Computed values

## RbCuTe3 (C2/c), (001) surface, 7.7 Å film
r²SCAN+SOC results
calculated smallest direct gap: 0.274 eV

## Sb2OSSe (No. 12), sheet, 1 monolayer
HISS+SOC results
calculated smallest direct gap: 2.768 eV

## Ca6Sn2O (No. 225)
sX-LDA results
calculated smallest direct gap: 0.505 eV

## Tl2HSBr(100) surface (No. 11), 18.0 Å slab
N12 results
calculated smallest direct gap: 2.032 eV